Computed values

When orthorhombic Ag3Sb (space group Pmm2) (+1% biaxial (001) strain at constant perpendicular cell length) is calculated with DFT (PBEsol) (remark: doubtful), the E_strain is 2.453 meV per atom. When InSc2Al3N6 (space group Amm2) is calculated with PET-OMAD-S+D3(BJ) (machine-learned potential), the shear modulus (VRH average) is 155.4 GPa, the VRH-averaged elastic modulus E is 382.5 GPa, the polycrystalline Poisson's ratio ν (Hill average) is 0.231, the polycrystalline longitudinal sound velocity is 9.264 km/s, the transverse acoustic velocity v_T in polycrystalline form is 5.481 km/s and the Debye temperature from elastic wave velocities is 842.1 K. When rhombohedral AlGa2InO6 (space group R3) (at 6 GPa) is calculated with DFT (PBE), the calculated electronic band gap is 2.95 eV. We ran DFT (PBE) on WSiC2 (space group P63mc) (-4.5% uniaxial strain along [0001]) and found that its volume per atom is 11.5 Å^3/atom. When trigonal CrN3TaTi (space group P-3m1) is calculated with PET-OMat-S (machine-learned potential), the volume per atom is 9.7 Å^3/atom. We ran DFT (PBE) on BaSrRu2O6 (space group Amm2) (+2% uniaxial strain along [100]) and found that its density of states within about 0.2 eV of the Fermi energy is 0.657 states/eV per atom, its maximum site-projected spin moment is 0.000 μ_B, its E_strain is 3.284 meV per atom and its uniaxial stress σ (positive in tension) is 4.602 GPa. When Ni2CuSn (space group Ama2) (+0.5% biaxial strain in the (001) plane) is calculated with DFT (PBEsol), the density of states within about 0.2 eV of the Fermi energy is 0.587 states/eV per atom, the E_strain is 0.528 meV per atom and the mean in-plane normal stress in the tension-positive convention is 1.256 GPa. We ran PET-OMAD-S (machine-learned potential) on orthorhombic C2Ge2Si3Sn (space group Amm2) (at 3 GPa) and found that its volume per atom is 15.9 Å^3/atom. We ran GFN1-xTB (tight binding) on hexagonal MoNi6Si6 (space group P6/mmm) and found that its lowest zone-center optical phonon frequency (negative if imaginary) is -102.0 cm^-1. In the lab, AlP (cubic, F-43m) shows a density of 2.4 g/cm³ (300 K). When 2H-aluminum phosphide is calculated with DFT (PBE), the mass per unit volume is 2.307 g/cm^3, the mean nearest-neighbour distance is 2.381 Å, the lattice constant a is 3.886 Å, the c-axis lattice parameter is 6.379 Å and the average distance from the P site to its 4 nearest neighbors is 2.384 Å. We ran DFT (r2SCAN) on monoclinic CdPb3Se4 (space group C2/m) (remark: doubtful) and found that its average electron effective mass is 0.23 m_0. When monoclinic Mo2N2TaW (space group P21/m) (uniaxially strained by +1.5% along [100]) is calculated with DFT (PBEsol), the largest W–ligand distance in the first coordination shell is 2.209 Å and the average strain perpendicular to the loading direction is -0.473 %.